DFT results

Q: What does r2SCAN meta-GGA give for triclinic RbHgBiBr5Cl (P1, No. 1)?
A: The mean separation ⟨d⟩ between chlorine and its 2 closest neighbors is 2.754 Å.